Simulation summary

Calculations on neutral antisite rhodium on the nickel sublattice in Rh₃Ni (I4/mmm, no. 139) (32 atoms/cell) with r2SCAN meta-GGA yield an average outward displacement of the defect's nearest neighbors of 0.017 Å and a maximum atomic displacement in the host lattice of 0.024 Å. Calculations on a neutral niobium vacancy (next to 1 Pd and 7 Ta) in Ta₅Nb₆Pd (Immm, no. 71) (24 atoms/cell) with r2SCAN meta-GGA yield an average outward displacement of the defect's nearest neighbors of -0.081 Å and a maximum atomic displacement in the host lattice of 0.166 Å. Calculations on a neutral As vacancy in Yb4As3 (I-43d) (28-atom cell) with r2SCAN meta-GGA yield an average outward displacement of the defect's nearest neighbors of 0.205 Å and a maximum atomic displacement in the host lattice of 0.256 Å. Calculations on a neutral molybdenum vacancy (6-fold site) in ZrMoN₂ (P31m, no. 157) (36 atoms/cell) with r2SCAN meta-GGA yield an average outward displacement of the defect's nearest neighbors of 0.114 Å and a maximum atomic displacement in the host lattice of 0.203 Å.